Simulation summary

compound & symmetry & case & method & remark & result \\
\hline
hexagonal ordered Ta$_{0.5}$Nb$_{0.5}$C & P-6m2 & - & r²SCAN & - & volume 13.1 A^3/atom \\
trigonal InPO$_{4}$ (indium phosphate) & P3$_{1}$21 & - & WC & doubtful: it includes the strain energy of another functional's geometry & formation energy from the elements -1.95 eV per atom \\
CuCo3 & P-6m2 & +2.25% shear strain between [1-100] and [0001] & PBEsol & - & electronic density of states near the Fermi level (within about 0.2 eV) 1.032 states/eV per atom; average v$_{F}$ 2.740 10⁵ m/s; near-E$_{F}$ spin polarization -67.13 %; largest local spin magnetic moment μ$_{spin}$ 1.652 μ_B; ΔE vs. the undeformed cell 1.212 meV atom⁻¹; shear stress σ$_{s}$ 1.666 GPa \\
monoclinic Ge4 S2 Se1 Te1 & Pm & - & rev-vdW-DF2 & - & b-axis length 3.850 angstrom; c 11.00 angstrom; mass density 4.917 g/cc; mean nearest-neighbor separation 2.495 angstrom; β angle of the conventional unit cell 90.26 degrees; shortest Te–neighbor distance in the first coordination shell 2.726 angstrom \\
Ni3Fe & R-3m & -1.2% uniaxial strain along [0001] & PBEsol & - & mean lateral strain ε$_{lat}$ 0.266 % \\
NbMoSi4 & Cmmm & - & PBEsol & - & mass density 6.016 g/cc; mean nearest-neighbor separation 2.640 angstrom; unit-cell edge length a 4.561 angstrom; b-axis length 7.995 angstrom; c 4.560 angstrom; average distance from the Nb site to its 10 nearest neighbors 2.645 angstrom \\
HfSnO4 & Cmmm & - & PBE & - & calculated direct band gap 2.442 eV \\
orthorhombic Be1 C1 Sn1 Te1 & I2$_{1}$2$_{1}$2$_{1}$ & - & r²SCAN & - & unit-cell edge length a 5.162 angstrom; b-axis length 5.219 angstrom; c 11.54 angstrom; mass density 5.712 g/cc; mean nearest-neighbor separation 2.160 angstrom; shortest Te–neighbor distance in the first coordination shell 2.670 angstrom \\
hexagonal Br1 Cl2 Na3 & P-6m2 & - & PBE+D3(BJ) & - & calculated direct band gap 3.991 eV \\
BaZrIn3Sn3 & P4mm & - & SevenNet-0 (machine-learned potential) & doubtful: it relaxed to a cell whose proportions differ from the given one's by over 8% & lowest Γ-point phonon frequency excluding acoustic modes (imaginary reported as negative) -33.90 1/cm \\
tetragonal H2 K1 Li1 S2 & P-4m2 & at 4 gigapascals & PBEsol & - & calculated E$_{gap}$ 2.92 eV \\
rhombohedral O2 Sn1 Zn1 & R-3m & - & SCAN & doubtful: it includes the strain energy of another functional's geometry & formation energy from the elements -1.02 eV per atom \\
orthorhombic Hf1 Nb1 Si4 & F222 & - & RPBE & - & volume 15.6 A^3/atom \\
cubic Cd1 Eu1 Pd1 Zn1 & F-43m & - & PBEsol & - & unit-cell edge length a 6.829 angstrom; mass density 9.096 g/cc; mean nearest-neighbor separation 2.957 angstrom \\
CdHgI4 & P-4m2 & - & PBE+D3 & - & lowest Γ-point phonon frequency excluding acoustic modes (imaginary reported as negative) 16.47 1/cm \\
tetragonal B1 Mn3 N3 & P4/mmm & - & PBE & - & magnetization M 1.18 μB/atom \\